First-principles data

* Pt1 Si1 Sm1 (I41md), (112) surface: r2SCAN meta-GGA surface energy 1.3 J/m²
* cesium hexafluorohafnate (Cs2HfF6) (P-3m1): HSE06 hybrid DFT calculated energy band gap 9.7 eV
* Pt1 Si1 Y1 (Pnma): r2SCAN meta-GGA ΔEf -1.3 eV per atom
* Al1 Lu1 Ni2 (Fm-3m): DFT (PBEsol) thermal pressure coefficient at 300 K (PBEsol) 5.53 MPa/K